Computed values

With r2SCAN+D3(BJ)-ATM, we obtain for a neutral Ir-on-K antisite in K2IrF6 (P-3m1) (27-atom cell) a net spin moment of the cell of 1 μB and a largest spin moment on one atom of 0.195 μB.

With r2SCAN meta-GGA, we obtain for a Va_La (q = 0) center (site 2 of 2) in La₂HfZrO₇ (Imma) (44 atoms per supercell) a net spin moment of the cell of 2.969 μB and a largest spin moment on one atom of 0.375 μB.

Calculations on a N_O center (site 1 of 3) in B-V₂O₅ (C2/c) (10% N-doped) with r2SCAN meta-GGA yield a net spin moment of the cell of 1 μB and a largest spin moment on one atom of 0.727 μB.

With r2SCAN-L, we obtain for F substituting for O (site 2 of 4) in CuSeO4 (P-1) (1 in 24) a net spin moment of the cell of 5 μB and a largest spin moment on one atom of 0.641 μB.

Calculations on a Si_As center in FrK₂As (Fm3̄m) (site fraction 1/8) with r2SCAN meta-GGA yield a net spin moment of the cell of 1 μB.

Calculations on a P_O center (site 2 of 3) in KLaTi₂O₆ (Imm2) (site fraction 1/24) with r2SCAN meta-GGA yield a net spin moment of the cell of 1 μB and a largest spin moment on one atom of 0.472 μB.

Calculations on a Va_N (q = 0) center in In₂Al₂NP₃ (P3m1) (32 atoms per supercell) with r2SCAN meta-GGA (remark: doubtful: the moment doesn't fit the electron count, so bands are partly filled on this k-mesh) yield a net spin moment of the cell of 0.778 μB and a largest spin moment on one atom of 0.034 μB.

Calculations on a Hᵢ (q = 0) center in MgFePO₅ (P1) (32 atoms per supercell) with r2SCANh (remark: doubtful) yield a net spin moment of the cell of 0.001 μB and a largest spin moment on one atom of 3.987 μB.

With TASK, we obtain for a Va_Br (q = 0) center (1-fold site) in NbOBr₃ (P4̄2₁m) (40 atoms per supercell) a net spin moment of the cell of 0.997 μB and a largest spin moment on one atom of 0.524 μB.

Calculations on a Va_Na (q = 0) center in Na₃Ca₃AlSb₄ (P6₃mc) (44 atoms per supercell) with DFT (PBEsol) (remark: doubtful) yield a net spin moment of the cell of 0.455 μB and a largest spin moment on one atom of 0.021 μB.

Calculations on a Va_Cd (q = 0) center (site 4 of 4) in MgCd₂S₃ (Cm) (36 atoms per supercell) with AM05 (remark: doubtful: the moment doesn't fit the electron count, so bands are partly filled on this k-mesh) yield a net spin moment of the cell of 1.557 μB and a largest spin moment on one atom of 0.179 μB.

With r2SCAN meta-GGA, we obtain for a Hf_Nb center (4-fold site) in NaNb₃O₈ (Pmmn) (site fraction 1/12) a net spin moment of the cell of 1 μB and a largest spin moment on one atom of 0.395 μB.